transition-state theory on optB88-vdW//r2SCAN+rVV10 (no better than guessing on published processes) predicts that the initial uptake of TiCl4 after the inhibitor acetylacetone (enol) (100 Pa; a layer with a one-molecule gap in each cell wherever it stays) on clean TiN(100) slab versus an a-Si₃N₄ slab with mixed termination (4.3 NH₂ + 4.3 NH per nm²) (precursor partial pressure 10 Pa) (remark: r2SCAN+rVV10 missed its lab check on sticking probabilities; first steps on ideal surfaces, not a film's selectivity; one patch of a glass that a learned potential made; the slab has a lower form; this approach missed its lab check on selectivity; uptake on TiN(100) is rough) has a log10 of the uptake rate on TiN(100) over that on Si₃N₄ at 150 °C of 16.4, a log10 of the uptake rate on TiN(100) over that on Si₃N₄ at 250 °C of 14.3 and a log10 of the uptake rate on TiN(100) over that on Si₃N₄ at 350 °C of 12.8.